DFT results

Ba6Bi3O2 in I4/mmm by r2SCAN+rVV10 -> 555 nm reflectivity contrast between light polarizations 0 points
YMgO in Cmce by r²SCAN -> 555 nm reflectivity contrast between light polarizations 41 points
MgZr4N5 in I4/m, no. 87 by r²SCAN -> 555 nm reflectivity contrast between light polarizations 21 points
orthorhombic CaVO3 in Pnma by r²SCAN -> 555 nm reflectivity contrast between light polarizations 2 points
Rb3In2Sb2 in Immm by r2SCAN+rVV10 -> 555 nm reflectivity contrast between light polarizations 29 points
GaTa4Te4Se4 in F-43m, no. 216 by r2SCAN+rVV10 -> 555 nm reflectivity contrast between light polarizations 0 points
Sr3Hg2 in P4/mbm, wavelength: 555, thickness: 10 by GGA-PBEsol -> 555 nm reflectivity contrast between light polarizations 0 points